Relaxed structures from a DFT study of Hf on Sb's site in BiSbTe3 (P2/m)

They can include metastable forms and reference structures, such as a clean host or a free molecule. Learned potentials proposed many of the starting structures, and made any amorphous part.

A periodic cell (Bi10HfSb9Te30, charge +1), relaxed in r2SCAN+rVV10:
50
Lattice="-7.5259 8.6777 0.0044 5.0161 4.3389 10.3884 2.5098 8.6777 -10.3928" pbc="T T T"
Sb 1.289 10.861 -8.432
Bi -2.529 13.015 -8.426
Te 0.089 8.699 -6.693
Te 0.092 13.028 -6.73
Te 3.715 10.857 -6.644
Te -3.818 15.195 -6.629
Te -1.204 6.496 -3.792
Te -1.201 15.183 -3.764
Te -5.092 13.02 -3.681
Te 2.351 8.786 -3.594
Te -1.064 10.856 -3.622
Te 2.382 12.9 -3.566
Bi -2.509 8.651 -2.054
Bi 5.055 12.999 -2.066
Bi -2.509 17.34 -2.056
Sb 1.223 6.502 -2.016
Sb -6.276 10.828 -2.01
Bi -2.499 13.03 -2.017
Sb 1.253 15.173 -1.993
Hf 1.247 10.841 -1.847
Te 0.065 8.795 -0.111
Te 3.635 10.855 -0.118
Te 0.087 12.902 -0.098
Te 0.004 4.34 -0.031
Te -3.754 6.516 -0.025
Te 3.747 6.512 -0.016
Te -3.752 10.836 -0.011
Te 3.764 15.183 -0.014
Te -0.005 17.344 -0.035
Te 0.004 21.677 -0.001
Bi 2.491 4.343 2.002
Sb -1.25 6.475 2.016
Bi -5.018 8.708 2.013
Bi 2.496 8.675 2.048
Sb -1.239 10.849 2.008
Sb 6.352 10.898 2.044
Bi 2.499 13.027 2.049
Sb -1.267 15.222 2.02
Te 5.109 8.641 3.69
Te -2.412 8.669 3.678
Te -2.425 12.99 3.679
Te 1.209 15.197 3.73
Te 1.217 6.499 3.754
Te 1.214 10.839 3.772
Te 3.82 6.493 6.604
Te -3.711 10.835 6.61
Te -0.09 8.67 6.693
Te -0.079 13.025 6.683
Bi 2.518 8.654 8.34
Sb -1.269 10.822 8.383

A periodic cell (Bi20HfSb19Te60, charge +1), relaxed in r2SCAN+rVV10:
100
Lattice="10.0357 4.3389 -10.3972 -2.5098 13.0166 10.3928 12.5419 4.3389 10.384" pbc="T T T"
Te 7.597 4.337 -6.716
Te 11.225 6.515 -6.654
Te 13.876 6.514 -3.782
Te 9.9 4.467 -3.569
Te 6.477 6.507 -3.637
Te 9.905 8.556 -3.56
Bi 12.571 8.683 -2.053
Bi 5.025 4.338 -2.041
Sb 16.303 6.509 -2.022
Sb 8.769 10.864 -2.013
Hf 8.766 6.514 -1.845
Te 7.596 4.462 -0.117
Te 11.147 6.512 -0.121
Te 7.596 8.557 -0.113
Te 3.773 2.177 -0.024
Te 3.766 6.511 -0.014
Te 15.05 8.678 -0.022
Te 11.29 10.849 -0.017
Te 7.53 13.012 -0.022
Bi 2.485 4.345 2.01
Bi 10.032 4.333 2.038
Sb 6.277 6.512 2.012
Sb 13.858 6.516 2.03
Bi 2.48 8.668 2.014
Bi 10.034 8.692 2.032
Bi 17.57 8.702 1.986
Sb 6.268 10.893 2.025
Sb 13.823 10.859 1.965
Sb 21.341 10.862 1.983
Bi 10.033 13.029 1.996
Bi 17.559 13.019 2.018
Sb 6.297 15.214 1.965
Sb 13.828 15.167 1.952
Bi 10.004 17.361 2.004
Te 5.087 4.358 3.673
Te 1.181 6.509 3.743
Te 16.234 6.509 3.724
Te 5.085 8.67 3.674
Te 12.607 8.694 3.678
Te 16.239 10.848 3.726
Te 8.728 10.857 3.74
Te 5.08 13.007 3.667
Te 12.62 13.037 3.662
Te 20.142 13.018 3.681
Te 8.712 15.197 3.73
Te 16.24 15.196 3.73
Te 12.619 17.376 3.664
Te 8.719 6.519 3.754
Te 3.834 6.502 6.628
Te 11.358 6.511 6.616
Te 3.829 10.837 6.618
Te 11.36 10.856 6.616
Te 3.828 15.184 6.615
Te 11.357 15.194 6.618
Te 18.884 15.189 6.606
Te 7.462 4.34 6.68
Te -0.073 8.674 6.696
Te 7.461 8.676 6.682
Te 14.988 8.676 6.687
Te 7.453 13.021 6.691
Te 14.99 13.017 6.683
Te 14.988 17.357 6.676
Bi 10.043 4.343 8.335
Bi 10.05 8.69 8.331
Bi 2.52 13.018 8.338
Bi 10.042 13.021 8.345
Bi 17.572 13.023 8.326
Bi 10.049 17.361 8.327
Bi 17.574 17.362 8.331
Sb 6.271 6.505 8.377
Sb 13.786 6.513 8.372
Bi 2.519 8.681 8.351
Sb 6.258 10.846 8.378
Sb -1.267 10.856 8.384
Sb 13.787 10.852 8.382
Sb 6.255 15.182 8.376
Sb 13.789 15.192 8.374
Te 12.541 4.341 10.376
Te 8.786 6.515 10.377
Te 5.023 8.682 10.381
Te 12.542 8.679 10.374
Te 1.259 10.855 10.373
Te 8.781 10.85 10.371
Te 5.023 13.029 10.362
Te 12.541 13.021 10.374
Te 8.78 15.196 10.371
Te 16.311 15.179 10.363
Te 12.532 17.359 10.364
Te 16.307 19.525 10.362
Sb 11.299 10.845 12.375
Bi 7.522 13.012 12.393
Sb 3.756 15.145 12.415
Sb 11.297 15.174 12.359
Bi 15.028 17.337 12.362
Te 10.1 13.021 14.061
Te 6.217 15.194 14.134
Te 13.726 15.193 14.119
Te 10.092 17.355 14.069
Te 8.848 15.19 17.006
Te 12.471 17.353 17.069

A periodic cell (Bi10HfSb9Te30, charge +1), relaxed in HSE06:
50
Lattice="-7.5259 8.6777 0.0044 5.0161 4.3389 10.3884 2.5098 8.6777 -10.3928" pbc="T T T"
Sb 1.292 10.867 -8.441
Bi -2.529 13.014 -8.448
Te 0.099 13.042 -6.774
Te 0.092 8.694 -6.728
Te 3.711 10.856 -6.688
Te -3.824 15.193 -6.678
Te -1.195 6.496 -3.748
Te -1.193 15.182 -3.719
Te 2.347 8.783 -3.573
Te -1.063 10.846 -3.586
Te -5.106 13.018 -3.647
Te 2.381 12.904 -3.54
Bi -2.51 8.652 -2.05
Bi 5.045 12.993 -2.058
Sb 1.231 6.508 -2.013
Sb -6.273 10.825 -2.008
Bi -2.495 13.019 -2.015
Sb 1.256 15.164 -1.989
Bi -2.518 17.336 -2.048
Hf 1.253 10.838 -1.822
Te 0.064 8.798 -0.115
Te 3.632 10.851 -0.116
Te 0.091 12.897 -0.102
Te 0.003 4.34 -0.024
Te -3.754 6.515 -0.024
Te 3.754 6.509 -0.016
Te -3.753 10.834 -0.009
Te 3.763 15.186 -0.009
Te 0.005 17.341 -0.031
Te -0.002 21.68 0.009
Bi 2.495 4.346 1.988
Sb -1.251 6.481 2.02
Bi -5.014 8.715 1.996
Bi 2.492 8.678 2.031
Sb -1.242 10.854 2.008
Sb 6.355 10.905 2.04
Bi 2.5 13.03 2.04
Sb -1.27 15.229 2.024
Te 1.219 6.509 3.71
Te 5.104 8.633 3.663
Te -2.408 8.674 3.652
Te 1.208 10.842 3.734
Te -2.415 12.988 3.651
Te 1.2 15.197 3.687
Te 3.821 6.49 6.649
Te -0.099 8.676 6.728
Te -3.707 10.835 6.657
Te -0.087 13.02 6.712
Bi 2.518 8.653 8.352
Sb -1.266 10.815 8.393

A periodic cell (Bi10HfSb9Te30, net moment 1 μB), relaxed in HSE06:
50
Lattice="-7.5259 8.6777 0.0044 5.0161 4.3389 10.3884 2.5098 8.6777 -10.3928" pbc="T T T"
Sb 1.298 10.861 -8.462
Bi -2.525 13.013 -8.47
Te 0.091 13.031 -6.789
Te 0.094 8.692 -6.745
Te 3.698 10.846 -6.709
Te -3.836 15.186 -6.69
Te -1.197 6.491 -3.753
Te -1.192 15.193 -3.713
Te 2.353 8.797 -3.565
Te -1.067 10.862 -3.589
Te -5.1 13.036 -3.638
Te 2.369 12.914 -3.546
Bi -2.506 8.66 -2.059
Bi 5.04 12.987 -2.074
Bi -2.519 17.341 -2.055
Sb 1.229 6.494 -2.01
Sb -6.279 10.806 -1.989
Bi -2.518 13.033 -2.005
Sb 1.246 15.163 -1.972
Hf 1.251 10.849 -1.827
Te 0.065 8.806 -0.122
Te 3.626 10.852 -0.114
Te 0.076 12.897 -0.095
Te 0.006 4.343 -0.043
Te -3.76 6.517 -0.039
Te 3.748 6.514 -0.026
Te -3.761 10.833 -0.014
Te 3.757 15.181 -0.021
Te -0.003 17.343 -0.043
Te -0.006 21.687 -0.011
Bi 2.497 4.339 1.971
Sb -1.263 6.475 2.013
Bi -5.02 8.707 1.978
Bi 2.485 8.676 2.018
Sb -1.252 10.852 2.01
Sb 6.355 10.911 2.042
Bi 2.503 13.021 2.021
Sb -1.269 15.233 2.019
Te 5.097 8.622 3.639
Te -2.431 8.653 3.636
Te -2.431 12.973 3.631
Te 1.204 6.497 3.693
Te 1.198 10.841 3.721
Te 1.204 15.199 3.665
Te 3.823 6.484 6.647
Te -3.696 10.838 6.65
Te -0.105 8.677 6.733
Te -0.08 13.033 6.72
Bi 2.515 8.65 8.342
Sb -1.269 10.804 8.404

A periodic cell (Bi10HfSb9Te30, charge +1), relaxed in DD-RSH-CAM with forces of up to 0.11 eV/Å left:
50
Lattice="-7.5259 8.6777 0.0044 5.0161 4.3389 10.3884 2.5098 8.6777 -10.3928" pbc="T T T"
Sb 1.288 10.863 -8.428
Bi -2.525 13.015 -8.426
Te 0.089 13.034 -6.763
Te 0.084 8.693 -6.709
Te 3.718 10.853 -6.661
Te -3.809 15.188 -6.655
Te -1.205 6.498 -3.774
Te -5.103 13.024 -3.667
Te -1.203 15.185 -3.742
Te 2.342 8.787 -3.594
Te -1.067 10.842 -3.603
Te 2.388 12.905 -3.551
Bi -2.511 8.651 -2.06
Bi 5.046 12.996 -2.068
Bi -2.517 17.34 -2.058
Sb 1.228 6.509 -2.02
Sb -6.275 10.827 -2.016
Bi -2.494 13.021 -2.024
Sb 1.255 15.165 -1.998
Hf 1.25 10.839 -1.838
Te 0.057 8.792 -0.111
Te 3.637 10.853 -0.114
Te 0.093 12.903 -0.095
Te 0.001 4.342 -0.029
Te -3.751 6.515 -0.026
Te 3.754 6.51 -0.017
Te -3.753 10.835 -0.011
Te 3.762 15.188 -0.008
Te 0.007 17.34 -0.031
Te -0.001 21.679 0.002
Bi 2.496 4.346 2.003
Sb -1.246 6.48 2.026
Bi -5.015 8.711 2.011
Bi 2.494 8.681 2.045
Sb -1.238 10.85 2.012
Sb -1.269 15.225 2.028
Sb 6.352 10.899 2.05
Bi 2.501 13.028 2.052
Te 1.233 6.511 3.728
Te 5.099 8.636 3.685
Te -2.411 8.668 3.669
Te -2.417 12.984 3.669
Te 1.204 15.195 3.704
Te 1.217 10.843 3.762
Te 3.812 6.494 6.624
Te -3.716 10.836 6.632
Te -0.096 8.678 6.71
Te -0.082 13.024 6.692
Bi 2.515 8.652 8.336
Sb -1.269 10.82 8.383

A periodic cell (Bi10HfSb9Te30, net moment 1 μB), relaxed in DD-RSH-CAM:
50
Lattice="-7.5259 8.6777 0.0044 5.0161 4.3389 10.3884 2.5098 8.6777 -10.3928" pbc="T T T"
Sb 1.294 10.859 -8.452
Bi -2.522 13.013 -8.453
Te 0.09 13.025 -6.766
Te 0.095 8.693 -6.72
Te 3.702 10.846 -6.678
Te -3.83 15.183 -6.658
Te -1.203 6.492 -3.785
Te -5.103 13.037 -3.661
Te -1.196 15.193 -3.743
Te 2.344 8.8 -3.586
Te -1.06 10.864 -3.611
Te 2.365 12.911 -3.566
Bi -2.507 8.659 -2.07
Bi 5.04 12.99 -2.086
Bi -2.519 17.343 -2.067
Sb 1.226 6.498 -2.015
Sb -6.28 10.812 -1.995
Bi -2.516 13.036 -2.015
Sb 1.246 15.164 -1.977
Hf 1.25 10.85 -1.84
Te 0.06 8.802 -0.118
Te 3.63 10.854 -0.115
Te 0.075 12.902 -0.091
Te 0.005 4.345 -0.045
Te -3.759 6.518 -0.039
Te 3.747 6.515 -0.026
Te -3.76 10.833 -0.016
Te 3.758 15.18 -0.022
Te -0.006 17.342 -0.045
Te -0.005 21.683 -0.014
Bi 2.497 4.338 1.984
Sb -1.26 6.475 2.016
Bi -5.021 8.703 1.993
Bi 2.489 8.677 2.03
Sb -1.249 10.848 2.013
Sb 6.354 10.903 2.049
Bi 2.505 13.019 2.033
Sb -1.269 15.226 2.02
Te 1.213 6.499 3.72
Te -2.429 8.65 3.658
Te 5.099 8.627 3.665
Te 1.204 10.84 3.75
Te -2.429 12.973 3.653
Te 1.205 15.197 3.689
Te 3.819 6.486 6.616
Te -3.701 10.837 6.62
Te -0.108 8.677 6.709
Te -0.083 13.036 6.696
Bi 2.512 8.65 8.328
Sb -1.269 10.81 8.397
